## clean Mo(110), C atom (in C8H13Pt; bonded to 3 C, and to Mo of the surface) of the adsorbed product of the step Pt(MeCp)Me3 → Pt(MeCp)Me2* + Me*, surface coverage 0.89 nm⁻²
r²SCAN ΔSCF on r²SCAN+rVV10 geometries results
remark: its lab check passed, but had no case like this; the product may have lower forms
core-level C 1s binding energy (from the Fermi level, calibrated to one measured line): 284.00 eV

## rhombohedral Sb2Te3 in R-3m, O at an interstitial site
r²SCAN+rVV10 results
Bader charge of the O atom (defect charge 0): -1.21 e
Bader charge of the O atom (defect charge -2): -1.28 e

## Sc2Pt in Pnma, r2SCAN-optimized geometry with lattice parameters b < a < c
LAK + Boltzmann transport with a constant mean free path results
remark: the same calculation in r2SCAN missed its lab check; so anisotropic that a polycrystal's value can lie far from the mean
apparent carrier density from the size of the mean Hall coefficient at 295 K: 12.4 ×10²² cm⁻³
Hall mobility at 295 K per nm of mean free path: 0.226 cm²/(V s)

## B3-type ZnO with Ca at 8.33% cation-site occupancy, fully relaxed, single Zn44Ca4O48 SQS
r²SCAN results
remark: not checked against measurements
lattice constant a: 4.601 Å

## Rh in Fm-3m, extrinsic stacking fault (ESF) on (111)
LDA on r²SCAN geometries results
remark: not checked against measurements
fault energy: 226 mJ/m²

## two-atom system of uncharged Te and Ir in free space, lowest electronic state found, head-on collision, vs. center-of-mass energy
scalar-relativistic r²SCAN results
remark: not checked against measurements
distance of closest approach (at 300 eV): 1.014 Å
distance of closest approach (at 1000 eV): 0.760 Å
distance of closest approach (at 3000 eV): 0.560 Å

## wurtzite Al0.67Sc0.33N with B on 16.7% of the cation sites, (0001) film at -3% biaxial strain, one quasi-random Al24Sc16B8N48 cell
HSE06 on r²SCAN+rVV10 geometries results
remark: this method missed its lab check
theoretical band gap (counting any defect levels): 3.5 eV

## two-atom system of uncharged H and Sb in free space, lowest-lying state found, measured from the free-atom dissociation limit
scalar-relativistic MP2 results
remark: not checked against measurements
interaction energy (0.6 Å apart): 70.78 eV
interaction energy (0.7 Å apart): 43.47 eV
interaction energy (0.8 Å apart): 26.87 eV
interaction energy (0.9 Å apart): 16.19 eV
interaction energy (1 Å apart): 9.201 eV
interaction energy (1.1 Å apart): 4.633 eV

## the gas-phase reaction La(dmae)3 → La(dmae)2 + dmae, dmae: 2-dimethylaminoethoxo
a collision-limit estimate on ωB97M(2)//PBE0-D3(BJ) results
remark: not checked against measurements; the functionals disagree widely
log10 of an upper bound on the high-pressure rate constant in s⁻¹ (200 °C): -36.3
log10 of an upper bound on the high-pressure rate constant in s⁻¹ (300 °C): -26.3
log10 of an upper bound on the high-pressure rate constant in s⁻¹ (400 °C): -19.3

## amorphous Si3N4 with 4.3 NH2 and 4.3 NH per nm², reaction N-[C2H6ClSi]* + HfCl4 → N-HfCl3* + [C2H6ClSi]Cl at a full inhibitor layer of dichlorodimethylsilane (bound by SiMe2Cl2 + H* → SiC2H6Cl* + HCl; 2.6 per nm²), less one molecule per cell,, 1.16 nm² cell
r²SCAN+rVV10 results
remark: not checked against measurements; an unconfirmed saddle; its edge-sharing tetrahedra may be unusually reactive; one patch of a glass that a learned potential made; the slab has a lower form
transition-state energy (relative to the separated reactants): 1.80 eV
activation barrier (from the adsorbed state): 3.48 eV

## the gas-phase ion-pair formation e⁻ + BeS → Be⁺ + S⁻ + e⁻
ωB97M-V//ωB97X-D3(BJ) results
remark: not checked against measurements
thermochemical threshold energy at 0 K: 10.21 eV

## monoclinic HfO2 in P21/c, interstitial B, charge +1, C1 symmetry, local vibrational mode: the 2nd highest of 2, an asymmetric O-B-O stretch
PBEsol at r²SCAN's lattice results
remark: its lab check passed, but had no case like this
harmonic wavenumber: 1010 cm-1

## α-quartz SiO2 in P3221, vacancy of O, charge +1, spin 1/2, about C1 symmetry, nucleus: Si with 3 O at 1.62 Å, with the most spin
PBEsol on HSE06 geometries results
remark: this charge is never the stable one
net spin on the atom (in its Voronoi cell): 0.701 electrons

## gaseous CoCl2(C2H4)
PBE0-D3(BJ) results
dipole moment: 4.79 D
HOMO energy: -7.96 eV
theoretical HOMO-LUMO gap: 4.89 eV
zero-point energy: 145.8 kJ/mol
standard entropy at 298 K: 393 J/(mol K)
harmonic wavenumber of the strongest infrared band: 469 cm-1

## a single Cu adatom on Cu(111)
transition-state theory on r²SCAN+rVV10 results
remark: this method missed its lab check on barriers; only a scale, as the barrier is under 3 kT
rate per path of hopping in the easiest direction (25 °C): 2.1e+11 s⁻¹
rate per path of hopping in the easiest direction (100 °C): 3.3e+11 s⁻¹
rate per path of hopping in the easiest direction (250 °C): 5.5e+11 s⁻¹
rate per path of hopping in the easiest direction (400 °C): 7.3e+11 s⁻¹

## diamond (C), substitutional Y impurity, uncharged, spin moment 1 μ_B per defect, 1e20 defects per cm³
PBEsol (partly with r²SCAN force constants) + T-matrix and Boltzmann transport results
remark: the same calculation in r2SCAN missed its lab check; leaves out scattering by the defect's spin or reorientation; from a small supercell, whose images affect the defect strongly; rough, as an atom is too loosely held to be harmonic; rough, as its distortion may be an artifact of one k-point
lattice thermal conductivity at 200 K: 324 W/(m K)
lattice thermal conductivity at 400 K: 340 W/(m K)
lattice thermal conductivity at 600 K: 327 W/(m K)